DFT-r2SCAN predicts that In₂Sr₆O (Fm3̄m, no. 225) (+1% uniaxial strain along [111], other dimensions held) has a DOS within ~0.2 eV of E_F of 1.124 states/eV per atom, a strain energy E_s of 0.605 meV atom⁻¹ and a tension-positive uniaxial stress of 0.580 GPa.

DFT-HSE06 predicts that Cd₂HgTe₃ (Cm, no. 8) (on the lattice of HgZn2Te3) has a calculated minimum direct energy gap of 1.486 eV.

LAK gives Sc₂GeS (P3m1, no. 156) (remark: doubtful: it includes the strain energy of another functional's geometry) a ΔH_f of -1.29 eV/atom.

DFT-PBEsol gives Co₃Rh₂ (Fmmm, no. 69) (at 5 GPa) a unit-cell edge length a of 2.639 Å, a unit cell dimension b of 4.311 Å, a c lattice constant of 20.91 Å, a mass per unit volume of 10.68 g/cm³ and a nearest-neighbor distance averaged over all atoms of 2.412 Å.

r2SCAN+rVV10 gives C4H6N6S3 (C2/c) a calculated minimum direct energy gap of 2.080 eV.

MACE-MPA-0 (machine-learned potential) predicts that CoZn2Ge (P63/mmc) has a ΔH_f of -0.12 eV/atom.

DFT-r2SCAN predicts that FePt3Pd3 (Cm) (on the lattice of FeCo3Pd3) has a net spin moment of 0.67 μ_B/atom.

DFT-r2SCAN gives MoB (I41/amd) (+1% uniaxial strain along [001]) a DOS within ~0.2 eV of E_F of 0.316 states/eV per atom, a strain energy E_s of 1.485 meV atom⁻¹ and a tension-positive uniaxial stress of 4.756 GPa.

DFT-HSE06 gives InCuBa₂O₃S (P4/nmm, no. 129) an energy at which optical absorption first reaches 10 per micrometre of 3.645 eV, a reflectance (589 nm) of 16.47 %, a refractive index n (λ = 589 nm) of 2.361, an extinction coefficient κ (λ = 589 nm) of 0.099, a refractive index n (λ = 193 nm) of 2.471 and an extinction coefficient κ (λ = 193 nm) of 0.782.

DFT-r2SCAN gives C5H5Cl3Ti (P21/m) (remark: doubtful) a m_e* of 4.32 m₀.

DFT-r2SCAN predicts that SnMg₂K₂Rb₂Si (Amm2, no. 38) has a ΔH_f of -0.12 eV/atom.

revM06 predicts that S (P2₁/c, no. 14) (+1% biaxial strain in the (010) plane) has a calculated minimum direct energy gap of 5.074 eV.

DFT-r2SCAN predicts that VLaO₃ (C2/m, no. 12) has a net spin moment of 0.00 μ_B/atom.

DFT (LDA) gives FeNb₆Sb₂ (P6̄2m, no. 189) a calculated band gap of 0.00 eV.

DFT-PBEsol predicts that WNbGe (P4/nmm, no. 129) (on the lattice of ZrWGe) has a DOS within ~0.2 eV of E_F of 0.694 states/eV per atom.

r2SCAN+rVV10 gives Nb₂Zr₂C₃ (C2/m, no. 12) a DOS within ~0.2 eV of E_F of 0.297 states/eV per atom.